a single Ag adatom on Nb(110) | r²SCAN+rVV10 | distance to the closest Nb atom at the energetically most favorable site 2.77 Å | vertical adatom height in the most favourable adsorption site, referenced to the clean surface's outermost atom 2.18 Å | Bader charge at the most stable site -0.44 e | absolute value of the Hirshfeld-projected spin moment on the adatom, most stable site 0.00 Bohr magnetons